Crystal, System, Functional, Remark, "Ga 1s binding energy shift without final-state effects, relative to the Ga average in the defect-free film [eV]", Change in the atom's initial-state Ga 1s binding energy on introducing the defect [eV]
amorphous InGaZnO4 quenched at 270 K/ps, "Ga atom (bonded to 5 O; 2.90 Å from the defect) at interstitial H (charge -1; as a hydroxyl; nearest metals Ga at 2.3 Å, Ga at 2.6 Å, In at 2.9 Å, Ga at 2.9 Å and Zn at 3.0 Å)", DFT-r2SCAN, "not checked against measurements; a learned potential made the glass; metals trap two of the electrons, and in HSE06 such forms are almost never as stable as charge +1; includes a lasting rearrangement of the glass; without the cell's charged background, about 0.2 eV higher per unit of positive charge; with the core hole its sign may differ", -0.01, -0.08